GaAlN2 (space group P2/m, No. 10) | PBE (remark: doubtful: it includes the strain energy of another functional's geometry) | enthalpy of formation: -0.73 eV per atom
fluorite-type Al2Cu | PBE | enthalpy of formation: -0.12 eV per atom; vs measured: Al2Cu (θ, I4/mcm): formation enthalpy = -40.2 kJ/mol, or -0.139 eV/atom
MgMn4S6 (space group R-3, No. 148) | MACE-MPA-0 (machine-learned potential) | enthalpy of formation: -0.71 eV per atom
ScGe2NbO6 (space group Amm2) | RPBE (remark: doubtful: it includes the strain energy of another functional's geometry) | enthalpy of formation: -2.09 eV per atom
ScBr2 (space group Fm-3m, No. 225) | PET-OMat-S (machine-learned potential) | enthalpy of formation: -1.38 eV per atom
In4Te2SeS (space group P3m1, No. 156) | SevenNet-l3i5+D3(BJ) (machine-learned potential) | enthalpy of formation: -0.39 eV per atom
B2 AuMg (space group Pm-3m) | LDA | enthalpy of formation: -0.63 eV per atom
Mn6O11F (space group Amm2) | PBE+U | enthalpy of formation: -1.86 eV per atom
Ga4AsSb2P (space group Pm) | PET-OMat-S (machine-learned potential) | enthalpy of formation: -0.20 eV per atom
NiRuCl6 (space group C2, No. 5) | PBE+D3(BJ) | enthalpy of formation: -0.66 eV per atom
SiGe9 (space group Imm2, No. 44) | PET-OMat-S (machine-learned potential) | enthalpy of formation: 0.01 eV per atom
RbAu3O2 (space group P-3m1, No. 164) | MACE-MPA-0 (machine-learned potential) | enthalpy of formation: -0.45 eV per atom
Sb2Te3 (space group R-3m) | PBE+D3(BJ) | enthalpy of formation: -0.13 eV per atom; vs measured: formation enthalpy = -56.5 kJ/mol (rhombohedral, 298 K)
MnFeB2 (space group P21/m, No. 11) | PBEsol | enthalpy of formation: -0.51 eV per atom
SrGa2 (strontium digallide) (space group P6/mmm, No. 191) | PBEsol | enthalpy of formation: -0.52 eV per atom
α-pentatantalum trisilicide (space group I4/mcm, No. 140), initialized in the I4/mcm phase | r2SCAN (remark: doubtful: it includes the strain energy of another functional's geometry) | enthalpy of formation: -0.66 eV per atom; vs measured: formation enthalpy = -76 kcal/mol, or -0.412 eV/atom (298 K)
GeSiN2 (space group P-6m2, No. 187) | rev-vdW-DF2 | enthalpy of formation: 0.19 eV per atom
MnFe4B2P (space group I4/mcm, No. 140) | PBE | enthalpy of formation: -0.41 eV per atom
antiperovskite Ca3PbO (space group Pm-3m) | r2SCAN | enthalpy of formation: -1.78 eV per atom
CoGe2 (cobalt digermanide) (space group P-3m1, No. 164) | SCAN (remark: doubtful: it includes the strain energy of another functional's geometry) | enthalpy of formation: 0.09 eV per atom
Mn2SSe (space group R-3m, No. 166), FM ordering | PBE | enthalpy of formation: -0.41 eV per atom
PtPb3Se3Te (space group P4/mmm, No. 123) | MS2 (remark: doubtful: it includes the strain energy of another functional's geometry) | enthalpy of formation: -0.14 eV per atom
Li2Pt (space group P6/mmm, No. 191) | PBEsol | enthalpy of formation: -0.49 eV per atom
Nb5Te4 (space group I4/m, No. 87) | vdW-DF (remark: doubtful: it includes the strain energy of another functional's geometry) | enthalpy of formation: -0.23 eV per atom
V6AlSb (space group Pm-3, No. 200) | PET-OMAD-S (machine-learned potential) | enthalpy of formation: -0.20 eV per atom
Ta3Mo3C4 (space group P3m1, No. 156) | PBE | enthalpy of formation: -0.31 eV per atom
Ba2LaTaO6 (space group P4/mmm, No. 123) | SevenNet-0 (machine-learned potential) | enthalpy of formation: -2.94 eV per atom
TaVSe5 (space group Pm, No. 6) | r2SCAN (remark: doubtful: it includes the strain energy of another functional's geometry) | enthalpy of formation: -0.54 eV per atom
tetrataenite (NiFe) | SevenNet-l3i5 (machine-learned potential) | enthalpy of formation: -0.10 eV per atom
wurtzite indium arsenide (space group P63mc, No. 186) | SCAN (remark: doubtful: it includes the strain energy of another functional's geometry) | enthalpy of formation: -0.32 eV per atom; vs measured: InAs (F-43m): formation enthalpy = -58.6 kJ/mol (298 K)
Sc4YInN6 (space group C2/m, No. 12) | PET-MAD-S 1.6 (machine-learned potential) | enthalpy of formation: -1.78 eV per atom
In4ScSbAs5N (space group P3m1, No. 156) | PBEsol | enthalpy of formation: -0.04 eV per atom